DFT results

We ran r2SCAN on YIr3B2 (#191) and found that its resistivity times mean free path, ρλ (along c) is 9.376 10⁻¹⁶ Ω m².

We ran PBEsol on TaCu3Zn2 (#123) and found that its resistivity times mean free path, ρλ (along c) is 20.46 10⁻¹⁶ Ω m².

We ran PBEsol on AgSc4Zr (P4/mmm) (on the lattice of MgSc4Zr) and found that its resistivity times mean free path, ρλ (along c) is 25.39 10⁻¹⁶ Ω m².

When CaAgIn (#139) (at the lattice parameters of CaMgIn) is calculated with PBEsol, the resistivity times mean free path, ρλ (along c) is 20.54 10⁻¹⁶ Ω m².

When Ti2WRh3 (P4/mmm) is calculated with r2SCAN, the resistivity times mean free path, ρλ (along c) is 7.782 10⁻¹⁶ Ω m².

We ran PBEsol on Ta4GaSi (#97) (at the lattice parameters of Zr4GaSi) and found that its resistivity times mean free path, ρλ (along c) is 10.13 10⁻¹⁶ Ω m².

When YRuIrGa2 (#119) is calculated with r2SCAN, the resistivity times mean free path, ρλ (along c) is 61.79 10⁻¹⁶ Ω m².

When LaIr3Pt2 (P6/mmm) (on the lattice of LaIr3Ni2) is calculated with r2SCAN, the resistivity times mean free path, ρλ (along c) is 9.127 10⁻¹⁶ Ω m².

We ran r2SCAN on Mg5Ag (#155) (at the lattice parameters of Mg5In) and found that its resistivity times mean free path, ρλ (along c) is 12.11 10⁻¹⁶ Ω m².

We ran r2SCAN on hexagonal vanadium diboride and found that its resistivity times mean free path, ρλ (along c) is 6.174 10⁻¹⁶ Ω m².

When Sr3InO (Pm-3m) (+2% biaxial strain in the (001) plane, other dimensions held) is calculated with PBEsol, the resistivity times mean free path, ρλ (along c) is 19.36 10⁻¹⁶ Ω m², the energy relative to the unstrained cell is 5.469 meV/atom and the mean in-plane stress, positive in tension is 1.573 GPa.

We ran PBEsol on MoCu4 (#87) and found that its resistivity times mean free path, ρλ (along c) is 10.92 10⁻¹⁶ Ω m².

We ran LDA (VWN) on CdAg (#166) and found that its resistivity times mean free path, ρλ (along c) is 9.290 10⁻¹⁶ Ω m².

When Pd2Au2Sn (#139) is calculated with PBEsol, the resistivity times mean free path, ρλ (along c) is 16.27 10⁻¹⁶ Ω m².

We ran r2SCAN on CaRuSn (#129) and found that its resistivity times mean free path, ρλ (along c) is 101.2 10⁻¹⁶ Ω m².

We ran BEEF-vdW on Nb3Pd (#123) and found that its resistivity times mean free path, ρλ (along c) is 7.868 10⁻¹⁶ Ω m² and its energy relative to the Pm-3n structure is 40.23 meV/atom.

When IrO2 (P42/mnm) is calculated with r2SCAN+D3(BJ), the resistivity times mean free path, ρλ (along c) is 16.02 10⁻¹⁶ Ω m².

We ran r2SCAN on CaCu2Ge2 (#139) and found that its resistivity times mean free path, ρλ (along c) is 9.681 10⁻¹⁶ Ω m².

We ran PBEsol on KNi2Se2 (#139) (under an applied pressure of 8 GPa) and found that its resistivity times mean free path, ρλ (along c) is 25.16 10⁻¹⁶ Ω m².

When LaRh2Zn2B (#123) is calculated with r2SCAN, the resistivity times mean free path, ρλ (along c) is 21.45 10⁻¹⁶ Ω m².

When Al2Pt (#140) is calculated with PBEsol, the resistivity times mean free path, ρλ (along c) is 12.29 10⁻¹⁶ Ω m².

When TiAuB (#164) is calculated with r2SCAN, the resistivity times mean free path, ρλ (along c) is 25.12 10⁻¹⁶ Ω m².

When MoRu3Si2 (#123) is calculated with r2SCAN, the resistivity times mean free path, ρλ (along c) is 33.83 10⁻¹⁶ Ω m².

We ran PBEsol on PtZn2 (#139) (at the lattice parameters of PtAu2) and found that its resistivity times mean free path, ρλ (along c) is 7.312 10⁻¹⁶ Ω m².